Simulation summary

At the PBEsol level, Cd2Bi2S4IBr (space group Cm) shows a harmonic mean of the directional hole effective masses of 1.101 mₑ.